GaAlAsP [R3m] by derived from a search for surface states (r2SCAN) (remark: may differ on a face or cut of like energy) → semi-local surface gap normalised to the bulk value, Eg,surf/Eg,bulk 79 %